Computed values

[HSE] HgZn2STe2 [P3m1, no. 156], Cu_Zn defect (next to 4 Te), 1 out of 8: computed max. energy gap near EF = 0.484 eV, computed HOMO-LUMO gap = 0.000 eV
[HSE] LiScAs2O7 [C2, no. 5], F_O defect (site 1 of 4), 1 out of 21: computed max. energy gap near EF = 4.162 eV, computed HOMO-LUMO gap = 0.000 eV
[GGA-PBEsol] SnGe3O8 [C2], Bi substituting for Ge (site 2 of 2), 1 in 6: computed max. energy gap near EF = 1.348 eV, computed HOMO-LUMO gap = 0.253 eV
[optB88-vdW] LiAg3I4 [I-42m], neutral Li-on-Ag antisite (site 1 of 2), 32-atom cell: computed max. energy gap near EF = 1.989 eV, computed HOMO-LUMO gap = 1.989 eV
[AM05] LiNbO2 (lithium niobite) [R3m, no. 160]: computed max. energy gap near EF = 1.663 eV, computed HOMO-LUMO gap = 1.663 eV
[HSE] KRhSe2 [R-3m, no. 166]: computed max. energy gap near EF = 1.800 eV, computed HOMO-LUMO gap = 1.800 eV
[HSE] CdAlSbTe [R3m]: computed max. energy gap near EF = 1.670 eV, computed HOMO-LUMO gap = 1.670 eV
[RS-DDH] Sn2OF5 [C2/m], S substituting for O, 1 in 4: computed max. energy gap near EF = 4.819 eV, computed HOMO-LUMO gap = 4.819 eV